{"formula": "Co(OH)₂", "sg": "C2/m, No. 12", "xc": "r²SCAN+rVV10", "remark": "the magnetic order is undecided", "maximum local moment m_max [μ_B]": 2.57, "μ_0M [T]": 0.39}